{"compound": "GaP:Cd (F-43m, N_Cd = 3.9×10²⁰ cm⁻³, 1.56% of Ga sites)", "system": "periodic dopant array, charge state q = 0, cell fixed to the undoped r2SCAN lattice, local symmetry -43m", "method": "r2SCAN", "remark": "not checked against measurements", "average distance from Cd to its nearest neighbors [Å]": 2.488, "displacement of the Cd atom from its ideal lattice site [Å]": 0.00, "avg. NN bond length of the replaced host atom (undoped) [Å]": 2.361}